Q: What does rev-vdW-DF2 give for 4H-SnS2 (P = 4 GPa)?
A: The volume is 21.0 Å^3/atom.

Task: estimate the WC result for Y3CoZn2 (P4/mmm) (at 2 GPa) (remark: doubtful: the average over energy may be far from the value at the Fermi level itself, and can even change the other way).
Answer: density of states within about 0.2 eV of the Fermi energy 0.764 states/eV per atom

Task: estimate the r2SCAN result for Mn6ZnSn (Pm) (P = 8 GPa).
Answer: density of states within about 0.2 eV of the Fermi energy 0.727 states/eV per atom, electron spin polarization in an energy window around E_F -3.48 % and highest spin moment of any atom 3.788 Bohr magnetons

Q: What does r2SCAN give for TaCo5Zn4 (P4/mmm) (cell parameters taken from TaPd5Zn4)?
A: The total magnetic moment per atom is 0.69 μB/atom.